DFT results

With HSE06 hybrid DFT, we obtain for Ca₃GeN₃ (No. 148) a calculated smallest direct gap of 1.67 eV and a calculated band gap with SOC of 1.25 eV.

Calculations on sodium tetratellurite (No. 2) with r2SCAN meta-GGA yield a total magnetic moment per atom of 0.00 μB per atom.